With r²SCAN+rVV10, we obtain for Ni3ZnC in Pm-3m a formation energy from the elements of 0.0 eV atom⁻¹. Calculations on Zn2Mn3O8 in P4332 with HSE06 hybrid DFT (remark: the magnetic order is undecided) yield a net spin moment of 0.0 μB per atom. Calculations on DyTaO4 in C2/c with r2SCAN meta-GGA (remark: without LO-TO splitting) yield a top zone-centre optical mode of 817 cm^-1. With r2SCAN meta-GGA, we obtain for Mg$_{6}$Ni$_{3}$Zn$_{2}$InSb$_{3}$Te$_{6}$ in P3m1 a formation energy from the elements of -0.6 eV atom⁻¹.